an independent-particle absorption spectrum (r2SCAN, shifted to G0W0's gap) gives AlO₁₃Sn₄Ta₃ (P1, no. 1) a refractive-index anisotropy at 285 nm of 0.502, an optical constant n at 285 nm of 2.80 and a calculated optical absorption edge minus bandgap of 0.57 eV.
an independent-particle absorption spectrum (r2SCAN, shifted to G0W0's gap) predicts that Ba₂ClInO₃ (P4/nmm, no. 129) has a refractive-index anisotropy at 285 nm of 0.013, an optical constant n at 285 nm of 2.11 and a calculated optical absorption edge minus bandgap of 0.69 eV.